First-principles data

formula & space group & case & theory & work function [eV] \\
\hline
Ti2TaFe & P4/mmm & (110) surface, 12.6 Å film & DFT (PBEsol) & 4.34 \\